Simulation summary

- BiSbS3 in R3m: r2SCAN+D3(BJ) calculated electronic band gap 0.60 eV